I6 O18 Ti1 Tl2 in R-3 was studied in DFT (r2SCAN), where its lattice vibrational free energy at 50 K equals 59 meV atom⁻¹, its lattice vibrational free energy at 100 K equals 55 meV atom⁻¹, its lattice vibrational free energy at 200 K equals 40 meV atom⁻¹, its lattice vibrational free energy at 298 K equals 16 meV atom⁻¹, its lattice vibrational free energy at 600 K equals -93 meV atom⁻¹ and its lattice vibrational free energy at 1000 K equals -293 meV atom⁻¹.

Cu2 O4 Y1 in I4_1/a was studied in DFT (r2SCAN), where its lattice vibrational free energy at 50 K equals 65 meV atom⁻¹, its lattice vibrational free energy at 100 K equals 64 meV atom⁻¹, its lattice vibrational free energy at 200 K equals 56 meV atom⁻¹, its lattice vibrational free energy at 298 K equals 41 meV atom⁻¹, its lattice vibrational free energy at 600 K equals -43 meV atom⁻¹ and its lattice vibrational free energy at 1000 K equals -209 meV atom⁻¹.